First-principles data

[DD-r²SCAN] zinc-blende InP (F-43m), Ru on In's site, in its lowest form at each charge: relaxation volume for q = +1, EF at the VBM = -15.8 Å³, relaxation volume of the defect with charge +1, electron chemical potential at the CBM = -1.7 Å³, strain derivative of the defect formation energy, dE_f/dε, for biaxial tension in the (001) plane, q = +1, EF at the VBM = 64 meV/%, strain sensitivity of the charged-state formation energy at the VBM, q = +1, uniaxial tensile stress along [110], signed per unit tensile strain = 32 meV/%
[r²SCAN] elemental silicon, In–Ni defect pair (In_Si–Ni_i), ground-state structure at each charge state q: relaxation volume for q = +1, EF at the VBM = 17.2 Å³, relaxation volume of the defect with charge +1, electron chemical potential at the CBM = 14.4 Å³, minimum dE_f/dε over defect orientations for biaxial tensile strain in the (001) plane, q = +1, EF at the VBM = -172 meV/%, upper bound over defect orientations of the formation energy change per unit tensile biaxial strain in the (001) plane, charge +1, Fermi level at VBM = -50 meV/%, rate of change of the formation energy with uniaxial-stress tensile strain along [110], q = +1, Fermi energy at the valence band edge, lowest value over orientations = -112 meV/%, max ∂E_form/∂ε for [110] uniaxial stress, tension positive, maximum taken over orientations, charge state q = +1, εF = VBM = 65 meV/%
[DD-r²SCAN] monoclinic hafnium(IV) oxide (P2_1/c), F–S defect pair (F_O–S_O), ground-state structure at each charge state q (remark: the pair may not be bound; not checked against measurements): relaxation volume for q = +3, EF at the VBM = 7.2 Å³, relaxation volume of the defect with charge +3, electron chemical potential at the CBM = 10.9 Å³, strain derivative of the defect formation energy, dE_f/dε, for biaxial tension in the (001) plane, q = +3, EF at the VBM = -195 meV/%, strain sensitivity of the charged-state formation energy at the VBM, q = +3, uniaxial tensile stress along [100], signed per unit tensile strain = 17 meV/%
[HSE06] diamond (carbon), Cr substitutional (Cr_C), ground-state structure at each charge state q: relaxation volume in charge state 0 = 9.8 Å³, slope of the defect formation energy versus biaxial strain in the (001) plane (tensile positive) for charge state 0 = -507 meV/%, slope of defect formation energy vs. axial tensile strain, uniaxial stress in the [110] direction, q = 0 = -251 meV/%
[HSE06] m-zirconium(IV) oxide, Y–vacancy defect pair (Y_Zr–V_O), ground-state structure at each charge state q (remark: not checked against measurements): relaxation volume in charge state 0 = 3.8 Å³
[HSE06] aluminium nitride, S–Ti defect pair (S_N–Ti_Al), ground-state structure at each charge state q (remark: not checked against measurements): relaxation volume in charge state 0 = 17.2 Å³, slope of the defect formation energy versus biaxial strain in the (001) plane (tensile positive) for charge state 0 = -389 meV/%, slope of defect formation energy vs. axial tensile strain, uniaxial stress in the [100] direction, q = 0 = -138 meV/%
[DD-r²SCAN] rhombohedral lanthanum aluminium oxide, Sn substitutional on Al (Sn_Al), ground-state structure at each charge state q (remark: rough, as the host's stress is far from linear; not checked against measurements): relaxation volume for q = -1, EF at the VBM = 22.8 Å³, relaxation volume of the defect with charge -1, electron chemical potential at the CBM = 24.2 Å³, strain derivative of the defect formation energy, dE_f/dε, for biaxial tension in the (001) plane, q = -1, EF at the VBM = -558 meV/%, rate of change of the formation energy with uniaxial-stress tensile strain along [100], q = -1, Fermi energy at the valence band edge, lowest value over orientations = -338 meV/%, max ∂E_form/∂ε for [100] uniaxial stress, tension positive, maximum taken over orientations, charge state q = -1, εF = VBM = -28 meV/%
[HSE06] zircon (ZrSiO4), P–H defect pair (P_Si–H_i), ground-state structure at each charge state q (remark: the pair may not be bound; not checked against measurements): relaxation volume for q = +2, EF at the VBM = 1.3 Å³, relaxation volume of the defect with charge +2, electron chemical potential at the CBM = 10.1 Å³, strain derivative of the defect formation energy, dE_f/dε, for biaxial tension in the (001) plane, q = +2, EF at the VBM = -55 meV/%, rate of change of the formation energy with uniaxial-stress tensile strain along [100], q = +2, Fermi energy at the valence band edge, lowest value over orientations = -57 meV/%, max ∂E_form/∂ε for [100] uniaxial stress, tension positive, maximum taken over orientations, charge state q = +2, εF = VBM = 5 meV/%
[HSE06] diamond-cubic Ge (Fd-3m), In on Ge's site next to interstitial F, in its lowest form at each charge: relaxation volume in charge state 0 = 26.2 Å³, (dE_f/dε_∥)_min over orientations, (001) biaxial strain, tension positive, q = 0 = -157 meV/%, max. slope of formation energy vs. (001) biaxial tensile strain across orientational variants of the defect, charge 0 = -149 meV/%, rate of change of the formation energy with uniaxial-stress tensile strain along [110], q = 0, lowest value over orientations = -102 meV/%, maximum ∂E_form/∂ε over orientations, uniaxial tension along [110] with lateral relaxation, charge state 0 = -51 meV/%
[r²SCAN] titanium disilicide (Cmcm), one Br atom captured by the Si monovacancy, most favorable of the nonequivalent Si sites, Br surrounded by 4 Ti and 8 Si atoms (remark: rough, from a coarse k-mesh): trace of the relaxation volume tensor = 11.8 Å³
[DD-r²SCAN] gallium mononitride, Cd–Mg defect pair (Cd_Ga–Mg_Ga), ground-state structure at each charge state q (remark: the pair may not be bound; not checked against measurements): relaxation volume for q = -2, EF at the VBM = 12.2 Å³, relaxation volume of the defect with charge -2, electron chemical potential at the CBM = 0.1 Å³, strain derivative of the defect formation energy, dE_f/dε, for biaxial tension in the (001) plane, q = -2, EF at the VBM = -210 meV/%, rate of change of the formation energy with uniaxial-stress tensile strain along [100], q = -2, Fermi energy at the valence band edge, lowest value over orientations = -72 meV/%, max ∂E_form/∂ε for [100] uniaxial stress, tension positive, maximum taken over orientations, charge state q = -2, εF = VBM = -68 meV/%